DFT results

| formula | system | functional | remark | maximum eigenvalue of the atom's 3×3 on-site Hessian block (all other atoms frozen) [eV/Å²] | intermediate principal value of the onsite force-constant tensor Φii (all other atoms clamped) [eV/Å²] | lowest eigenvalue of the single-atom Hessian (all other atoms frozen) [eV/Å²] |
|---|---|---|---|---|---|---|
| gallium arsenide | S_As–Va_Ga pair, charge 0, C3v symmetry, atom: the defect's S, with 3 Ga as neighbours | r²SCAN | the ground state's spin is unsure; a nearby empty level may soften the modes too much; another spin is lower in r2SCAN | 8.73 | 8.72 | 4.11 |